At the WC level, ordered Hf0.5Ti0.5N [P4/mmm] shows a density of states within about 0.2 eV of the Fermi energy of 0.399 states/eV per atom and an average Fermi velocity of 7.573 10⁵ m/s.
At the DFT (PBE) level, WMoN2 [Pmm2] (+1.5% uniaxial strain along [100]) shows a density of states within about 0.2 eV of the Fermi energy of 0.542 states/eV per atom, an average Fermi velocity of 5.276 10⁵ m/s, a strain-induced change in total energy of 3.608 meV atom⁻¹ and a uniaxial stress (tension positive) of 7.440 GPa.
At the rev-vdW-DF2 level, Ag3Ta [Pm-3m] (under uniaxial strain of +3% in the [111] direction) shows a density of states within about 0.2 eV of the Fermi energy of 1.918 states/eV per atom.
According to PBE+D3(BJ), SrAu2 [P6/mmm] has a density of states within about 0.2 eV of the Fermi energy of 0.317 states/eV per atom, an average Fermi velocity of 8.206 10⁵ m/s, a polycrystalline shear modulus in the Voigt-Reuss-Hill approximation of 20.57 GPa, an E_VRH of 55.22 GPa, a second-order elastic constant C11 of 118.8 GPa and a second-order elastic constant C12 of 88.17 GPa.
According to LAK, CoPdPt2Ge2Si2 [I4mm] (+1.5% biaxial strain in the (001) plane, other dimensions held) has a density of states within about 0.2 eV of the Fermi energy of 0.194 states/eV per atom.
At the DFT (PBE) level, NiCoIn [P63/mmc] shows a density of states within about 0.2 eV of the Fermi energy of 1.272 states/eV per atom, a DOS spin polarization near EF of -48.76 % and a maximum atom-resolved spin moment of 0.790 μB.
At the DFT (PBE) level, NbTaC [P2/m] shows a density of states within about 0.2 eV of the Fermi energy of 0.309 states/eV per atom.
According to PBEsol+SOC, MoVTaSi6 [P2] (at a pressure of 6 GPa) has a density of states within about 0.2 eV of the Fermi energy of 0.402 states/eV per atom.
At the WC level, CuSn4 [Ccce] (-1% uniaxial strain along [010]) shows a density of states within about 0.2 eV of the Fermi energy of 0.437 states/eV per atom.
At the r2SCAN meta-GGA level, HfZr2TiN4 [Pmm2] shows a density of states within about 0.2 eV of the Fermi energy of 0.354 states/eV per atom.
According to r²SCAN+rVV10, ordered Ti0.5Hf0.5C [P3m1] has a density of states within about 0.2 eV of the Fermi energy of 0.086 states/eV per atom.
According to DFT (PBE), FeCo7 [P4/mmm] has a density of states within about 0.2 eV of the Fermi energy of 1.079 states/eV per atom, a DOS spin polarization near EF of -70.23 % and a maximum atom-resolved spin moment of 2.551 μB.
According to DFT (PBE), Mn2AuZn [P4/mmm] (remark: not the ground state) has a density of states within about 0.2 eV of the Fermi energy of 0.605 states/eV per atom, an average Fermi velocity of 4.403 10⁵ m/s, a DOS spin polarization near EF of -42.76 % and a maximum atom-resolved spin moment of 3.581 μB.
According to DFT-LDA, CSi3 [Cmcm] has a density of states within about 0.2 eV of the Fermi energy of 0.119 states/eV per atom.
At the rSCAN level, Ni2MnFe2 [I4mm] shows a density of states within about 0.2 eV of the Fermi energy of 0.574 states/eV per atom, a DOS spin polarization near EF of -29.94 % and a maximum atom-resolved spin moment of 3.127 μB.
According to PW91, In4Cu [C2/m] (at a pressure of 3 GPa) has a density of states within about 0.2 eV of the Fermi energy of 0.422 states/eV per atom.